hexagonal Y6WTe2 (P-62m)
functional: r²SCAN+rVV10
remark: metallic, and in good metals electrons carry most of the heat
B/G: 1.74
compressional wave velocity: 4.03 km s⁻¹
transverse wave speed cT: 2.30 km s⁻¹
Debye-averaged speed of sound: 2.56 km s⁻¹
Debye temperature θD: 252 K
minimum phonon thermal conductivity: 0.52 W m-1 K-1

tetragonal SrRhZnSn2 (P4/nmm)
functional: r²SCAN
remark: metallic, and in good metals electrons carry most of the heat
B/G: 3.36
compressional wave velocity: 3.78 km s⁻¹
transverse wave speed cT: 1.74 km s⁻¹
Debye-averaged speed of sound: 1.96 km s⁻¹
Debye temperature θD: 205 K
minimum phonon thermal conductivity: 0.50 W m-1 K-1

tetragonal Sr2Cu4GaSi3 (P-4m2)
functional: r²SCAN
remark: metallic, and in good metals electrons carry most of the heat
B/G: 1.69
compressional wave velocity: 5.25 km s⁻¹
transverse wave speed cT: 3.02 km s⁻¹
Debye-averaged speed of sound: 3.36 km s⁻¹
Debye temperature θD: 385 K
minimum phonon thermal conductivity: 0.93 W m-1 K-1

C22H34CoN2O20Zn (P-1)
functional: r²SCAN+U+rVV10
B/G: 2.47
compressional wave velocity: 4.97 km s⁻¹
transverse wave speed cT: 2.55 km s⁻¹
Debye-averaged speed of sound: 2.86 km s⁻¹
Debye temperature θD: 414 K
minimum phonon thermal conductivity: 1.3 W m-1 K-1

tetragonal YPt2GaAl (I-4m2)
functional: r²SCAN
remark: metallic, and in good metals electrons carry most of the heat
B/G: 7.53
compressional wave velocity: 3.93 km s⁻¹
transverse wave speed cT: 1.32 km s⁻¹
Debye-averaged speed of sound: 1.50 km s⁻¹
Debye temperature θD: 169 K
minimum phonon thermal conductivity: 0.52 W m-1 K-1

triclinic FeAl2Se3S (P1)
functional: r²SCAN
B/G: 1.80
compressional wave velocity: 4.45 km s⁻¹
transverse wave speed cT: 2.52 km s⁻¹
Debye-averaged speed of sound: 2.80 km s⁻¹
Debye temperature θD: 290 K
minimum phonon thermal conductivity: 0.64 W m-1 K-1

tetragonal Sr2Ca4Bi3O2 (I4/mmm)
functional: r²SCAN+rVV10
remark: metallic, and in good metals electrons carry most of the heat
B/G: 2.19
compressional wave velocity: 3.70 km s⁻¹
transverse wave speed cT: 1.98 km s⁻¹
Debye-averaged speed of sound: 2.21 km s⁻¹
Debye temperature θD: 219 K
minimum phonon thermal conductivity: 0.47 W m-1 K-1

triclinic Sr2TiWO6 (P-1)
functional: r²SCAN+U
B/G: 3.76
compressional wave velocity: 6.05 km s⁻¹
transverse wave speed cT: 2.68 km s⁻¹
Debye-averaged speed of sound: 3.03 km s⁻¹
Debye temperature θD: 389 K
minimum phonon thermal conductivity: 1.2 W m-1 K-1

hexagonal Rh3ZnB (P6_3/mmc)
functional: r²SCAN
remark: metallic, and in good metals electrons carry most of the heat
B/G: 4.88
compressional wave velocity: 5.10 km s⁻¹
transverse wave speed cT: 2.05 km s⁻¹
Debye-averaged speed of sound: 2.32 km s⁻¹
Debye temperature θD: 295 K
minimum phonon thermal conductivity: 0.94 W m-1 K-1

hexagonal Sc4As3Te (P6_3/mmc)
functional: r²SCAN
remark: metallic, and in good metals electrons carry most of the heat
B/G: 1.49
compressional wave velocity: 5.63 km s⁻¹
transverse wave speed cT: 3.35 km s⁻¹
Debye-averaged speed of sound: 3.71 km s⁻¹
Debye temperature θD: 396 K
minimum phonon thermal conductivity: 0.88 W m-1 K-1

cubic Ba2AgTaO6 (Fm-3m)
functional: r²SCAN
B/G: 1.92
compressional wave velocity: 5.52 km s⁻¹
transverse wave speed cT: 3.06 km s⁻¹
Debye-averaged speed of sound: 3.41 km s⁻¹
Debye temperature θD: 419 K
minimum phonon thermal conductivity: 1.1 W m-1 K-1

NH4F-III
functional: r²SCAN+rVV10
B/G: 2.07
compressional wave velocity: 7.19 km s⁻¹
transverse wave speed cT: 3.90 km s⁻¹
Debye-averaged speed of sound: 4.35 km s⁻¹
Debye temperature θD: 726 K
minimum phonon thermal conductivity: 2.6 W m-1 K-1